{"formula": "NiHoSb₂", "sg": "P4/nmm, No. 129", "xc": "DFT-r2SCAN", "Re(ε) at 633 nm": -2.4, "ε_2 at 633 nm": 8.7}
{"formula": "ordered Cs₁.₅K₀.₅Te", "sg": "P4̄m2, No. 115", "xc": "r²SCAN+rVV10", "E_above_hull [meV per atom]": 56, "atomization energy per atom [eV atom⁻¹]": 2.58, "crystal density [g/cc]": 3.49, "formation energy E_f calculated with spin–orbit coupling (SOC) [eV atom⁻¹]": -1.204}
{"formula": "Zn₂AgIr", "sg": "P4/mmm, No. 123", "xc": "DFT-r2SCAN", "formation energy [eV atom⁻¹]": -0.16}
{"formula": "Sn₂Ti₆C", "sg": "Fm3̄m, No. 225", "xc": "DFT-r2SCAN", "Ti 3d orbital occupancy per atom": 2.9, "occupied Ti 3d band center relative to the Fermi level [eV]": -1.59, "Sn 5s orbital occupancy per atom": 1.4, "occupied Sn 5s band center relative to the Fermi level [eV]": -8.41, "Sn 5p orbital occupancy per atom": 3.3, "occupied Sn 5p band center relative to the Fermi level [eV]": -3.16}
{"formula": "FeAcSbO₆", "sg": "P3̄1c, No. 163", "xc": "r²SCAN+U", "Bader partial charge averaged over Fe sites [e]": 1.98, "Bader partial charge averaged over Ac sites [e]": 2.43, "Bader partial charge averaged over Sb sites [e]": 3.05, "Bader partial charge averaged over O sites [e]": -1.24}
{"formula": "Pd₂SrSi₂", "sg": "Fddd, No. 70", "xc": "DFT-r2SCAN", "CIE L*": 77, "a*": 1, "b*": 20, "CIE 1976 a,b chroma": 20}
{"formula": "MnCrTiP₃O₁₂", "sg": "R3c, No. 161", "xc": "r²SCAN+U", "Bader partial charge averaged over Mn sites [e]": 1.63, "Bader partial charge averaged over Cr sites [e]": 2.02, "Bader partial charge averaged over Ti sites [e]": 2.49, "Bader partial charge averaged over P sites [e]": 3.91, "Bader partial charge averaged over O sites [e]": -1.49}
{"formula": "MoFr₃Cl₆", "sg": "P3̄1c, No. 163", "xc": "r²SCAN+U+rVV10", "zz component of the Mo electric-field-gradient tensor in its principal axis system [×10²¹ V/m²]": 0.075, "Mo-site field-gradient asymmetry parameter": 0.00, "magnitude of e²qQ/h at the Mo site [MHz]": 0.040, "highest Mo NQR frequency [MHz]": 0.012, "zz component of the Cl electric-field-gradient tensor in its principal axis system [×10²¹ V/m²]": 10.5, "Cl-site field-gradient asymmetry parameter": 0.07}
{"formula": "Al₂Fe₃Cr", "sg": "Cmmm, No. 65", "xc": "DFT-r2SCAN", "remark": "metallic, and in good metals electrons carry most of the heat", "bulk modulus divided by modulus of rigidity": 1.79, "longitudinal wave velocity [km/s]": 6.21, "shear wave velocity [km/s]": 3.52, "v_m [km/s]": 3.91, "Debye temperature T_D [K]": 507, "minimum lattice contribution to the thermal conductivity [W/(m K)]": 1.4}
{"formula": "C₅H₉N₂O₈Tm", "sg": "C222₁, No. 20", "xc": "DFT-HSE06", "remark": "4f levels left out", "computed band gap [eV]": 6.33}
{"formula": "ordered Hf₁.₅Zr₀.₅N", "sg": "C2/m, No. 12", "xc": "DFT-r2SCAN", "optical absorption per unit volume of a small spherical particle in water between 400 and 700 nm [μm²/μm³]": 17, "optical absorption per unit volume of a small spherical particle in water between 700 and 1350 nm [μm²/μm³]": 7.3}
{"formula": "SrSc₂O₄ (strontium scandate)", "sg": "Fd3̄m, No. 227", "xc": "DFT-r2SCAN", "formation energy [eV atom⁻¹]": -3.58}